First-principles data

A neutral Al vacancy (next to 4 P) in In2Al2P3As (Cm) (32-atom cell, from the pure elements) was studied in PBEsol, where its defect formation energy equals 4.64 eV.
Mo2V3Co (R-3m) was studied in AM05, where its formation enthalpy equals -0.01 eV per atom.
orthorhombic MnHf$_{3}$N(110) (Cmcm, No. 63) (6.2 Å thin film) was studied in HSE06 (remark: doubtful: this k-mesh is coarse for a metal), where its WF equals 3.30 eV.
orthorhombic CuKO$_{2}$(100) (Cmcm, No. 63) (6.7 Å thin film) was studied in PBEsol, where its E$_{surf}$ equals 0.27 J/m2.
Within r²SCAN, a neutral V$_{Sc}$ center (site 1 of 2) in monoclinic NbTaSc$_{2}$O$_{8}$ (C2, No. 5) (24 atoms per supercell, pure elements as reference) is found to have a defect formation energy of 14.90 eV.
Within r2SCAN-L, a neutral Cr vacancy in inverse trirutile Cr2WO6 (P42/mnm) (36-atom cell, from the pure elements) (remark: not the ground state; doubtful: it includes the strain energy of another functional's geometry) is found to have a defect formation energy of 5.63 eV.
A neutral V$_{Hf}$ center in hexagonal ordered Hf$_{0.5}$Ti$_{0.5}$N (P6$_{3}$/mmc, No. 194) (32-atom supercell) was studied in LAK, where its density of states N(E) averaged over approximately E$_{F}$ ± 0.4 eV equals 0.303 states/eV per atom.
monoclinic Ba$_{2}$C$_{2}$Cl (C2/c, No. 15) was studied in vdW-DF-cx, where its theoretical bandgap equals 0.00 eV.
A Te$_{S}$ center in tetragonal TlCd$_{2}$AgS$_{4}$ (I$\bar{4}$2m, No. 121) (sublattice concentration 1/16) was studied in DD-PBE0, where its theoretical energy gap between occupied and unoccupied states equals 0.939 eV.
Within r²SCAN, an In$_{Sn}$ center in hexagonal Zr$_{5}$BSn$_{3}$ (P6$_{3}$/mcm, No. 193) (sublattice concentration 1/12) is found to have a unit-cell parameter a of 8.553 Å, a cell parameter along the c axis of 5.833 Å, an average distance from the impurity site to the 13 nearest atoms of 3.217 Å and a relative change in volume per atom of 0.173 %.
Within r2SCAN+D3(BJ), monoclinic Zn$_{2}$SiF$_{8}$ (C2/m, No. 12) is found to have a formation enthalpy of -2.91 eV per atom.
trigonal WTiN$_{2}$(11$\bar{2}$0) (P3m1, No. 156) (4.6 Å thin film) was studied in HSE06 (remark: doubtful), where its theoretical bandgap equals 0.25 eV.